Computed values

PBE0 gives PbCdHgSeTe2 in Cm (remark: doubtful: it includes the strain energy of another functional's geometry) a mixing enthalpy with respect to Cm PbCd2SeTe2 and Cm PbHg2SeTe2 of 2.790 meV/atom.